Simulation summary

A Ga atom occupying a C lattice site (Ga_{C}) in 3C-carborundum (F-43m, No. 216) (defect conc. 1E20/cm3, q = +1, 2 unpaired e⁻, excl. free-carrier scattering) was studied in PBEsol (partly with r2SCAN force constants) + T-matrix and Boltzmann transport (remark: the same calculation in r2SCAN missed its lab check on dopants that give free carriers; the defect's scattering is probably a little low; leaves out scattering by the defect's spin or reorientation; may not be converged in the phonon mesh; rough, as its electronic state depends on the k-points; sensitive to a small gap between the defect's levels), where its phonon thermal conductivity at room temperature with defect-induced force-constant changes but no mass difference equals 179 W/m-K.
Within r2SCAN + T-matrix and Boltzmann transport, a La atom occupying an In lattice site (La_{In}) in c-diindium trioxide (1 × 10²⁰ cm⁻³ defects in the +2 charge state on C2 indium sites, excluding phonon scattering by free carriers) (remark: this method missed its lab check on dopants that give free carriers; the defect's scattering is probably a little low; rough, as an atom is too loosely held to be harmonic) is found to have a phonon thermal conductivity at room temperature with defect-induced force-constant changes but no mass difference of 7.46 W/m-K.
Within r2SCAN + T-matrix and Boltzmann transport, a Ge atom occupying an In lattice site (Ge_{In}) in IGZO (R3m, No. 160) (ordered model, q = +1, n_def = 1×10²⁰ cm⁻³, without phonon-carrier scattering) (remark: this method missed its lab check on dopants that give free carriers; the defect's scattering is probably a little low; the real, disordered material conducts heat much less well) is found to have a lattice thermal conductivity along the c axis at room temperature of 16.3 W/m-K.